{"compound": "LaTiPt2Ge2", "space_group": "No. 164", "method": "rev-vdW-DF2", "formation energy [eV per atom]": -0.97}
{"compound": "ZnAlInTiO6", "space_group": "No. 146", "method": "mBEEF", "hole mass (harmonic mean over directions) [m_e]": 1.763}
{"compound": "BaVF6", "space_group": "No. 166", "method": "AM05+SOC", "largest spin moment on one atom [μB]": 0.954, "largest orbital moment on one atom, in size [μB]": 0.090}
{"compound": "ScNb2B6", "space_group": "No. 191", "method": "PET-OMAD-S (machine-learned potential)", "remark": "without LO-TO splitting", "highest zone-center phonon frequency [cm⁻¹]": 799}